Calculated properties

Within PBEsol, Lu substituting for Y (16-fold site) in YNi3 (space group C2/m) (1 in 9) is found to have an energy of substitution of -0.21 eV.

Within AM05+U, Ti₈N₄O (space group P4̄m2) is found to have a DOS near EF (about ±0.4 eV) of 0.587 states/eV per atom.

Y₃Sc₂ (space group R3̄m) was studied in rMS-RPBEl, where its DOS near EF (about ±0.2 eV) equals 1.656 states/eV per atom.

Within LDA+U, sodium incorporated on the copper sublattice in güggenite (MgCu₂O₃) (12.5% Na) is found to have a DOS near EF (about ±0.4 eV) of 0.337 states/eV per atom.

Within HSE06@PBE, MgZn₂S₃ (space group I4̄m2) is found to have a calculated largest energy gap near the Fermi level of 3.599 eV and a calculated HOMO-LUMO gap of 3.599 eV.

Within HSE06, Sn₂Ge₃Si (space group Cm) is found to have a cell volume per atom of 26.0 Å3/atom.

Within vdW-DF2, a (0 0 1)-oriented Ba₈AuIn₂ surface (space group C2/m) (7.6 Å film) (remark: doubtful: it includes the strain energy of another functional's geometry) is found to have a surface energy of 0.73 J m⁻².

Nitrogen incorporated on the carbon sublattice (site 3 of 6) in Sn₃Si₅C₆Ge₂ (space group R3m) (16.7% N) was studied in r2SCAN+rVV10, where its DOS near EF (about ±0.4 eV) equals 0.202 states/eV per atom.

Zr₂WTi₂C₅ (space group R3̄m) was studied in r2SCAN, where its DOS near EF (about ±0.4 eV) equals 0.224 states/eV per atom.

Within WC, gold incorporated on the palladium sublattice (site 3 of 3) in Pt₃Pd₅ (space group R3̄m) (1 in 20) is found to have a DOS near EF (about ±0.4 eV) of 1.621 states/eV per atom.

Within MACE-MPA-0 (machine-learned potential), MgMnSi (space group P4/nmm) (remark: without LO-TO splitting) is found to have a maximum zone-center phonon frequency (no LO-TO splitting) of 303 cm-1.

Within HSEsol, a (112̄0)-oriented TlCdSbCl₆ surface (space group P312) (6.8 Å film) is found to have a conduction band minimum below the vacuum level of 3.29 eV.

Gold incorporated on the silicon sublattice in Bi₂Si₃O₉ (space group P6₃/m) (1 in 6) was studied in r2SCAN, where its net spin magnetic moment per cell equals 1 Bohr magnetons and its largest atomic spin magnetic moment equals 0.294 Bohr magnetons.

KHTe (space group P1) was studied in PBEsol (remark: doubtful: the k-mesh, or the interpolation on it, may be too coarse), where its G_VRH equals 4.65 GPa and its aggregate Young's modulus Y (VRH) equals 12.65 GPa.

Within optB88-vdW, a neutral sulfur antisite on the tellurium site (site 1 of 2) in Pd₂Te₂SeS (space group P2₁) (24-atom cell, from the pure elements) (remark: doubtful: it includes the strain energy of another functional's geometry) is found to have a ΔEf of -0.56 eV.

VWSi₄ (space group P4/mmm) was studied in r2SCAN, where its DOS near EF (about ±0.2 eV) equals 0.285 states/eV per atom.

Within vdW-DF3-opt1, La₃Ag₃In (space group P1̄) is found to have a DOS near EF (about ±0.4 eV) of 1.077 states/eV per atom.

Within PBEsol, cobalt incorporated on the carbon sublattice in CN (space group Pnnm) (1 in 16) is found to have a net spin magnetic moment per cell of 1 Bohr magnetons and a largest atomic spin magnetic moment of 0.541 Bohr magnetons.

a (1 0 0)-oriented Ta₄Pt surface (space group I4/m) (3.5 Å film) was studied in TM (remark: doubtful: it includes the strain energy of another functional's geometry), where its surface energy equals 2.82 J m⁻².

Within PBEsol, a neutral vacancy on the antimony sublattice (site 2 of 3) in Cu₁₁Sb₃ (space group Pm) (28-atom cell) is found to have a DOS near EF (about ±0.4 eV) of 0.309 states/eV per atom.

a (1 1 1)-oriented In₃Sn surface (space group Pm3̄m) (13.6 Å film) was studied in LDA (remark: doubtful), where its DOS near EF (about ±0.2 eV) equals 0.552 states/eV per atom.

Within PBEsol, a (1 0 0)-oriented MoPtNi₂ surface (space group I4/mmm) (7.5 Å film) is found to have a DOS near EF (about ±0.2 eV) of 0.890 states/eV per atom.

Within PBEsol, a film, in (111) orientation, of VPd₃ (about 11 Å thick, with Pt for the outermost Pd) is found to have a workfunction of 5.34 eV.

As measured, CrB2 (P6/mmm) has a work function of 3.36 eV. The (11-20) surface of AlB2-type CrB2 (space group P6/mmm) (4.4 Å film) was studied in PBEsol, where its workfunction equals 5.64 eV.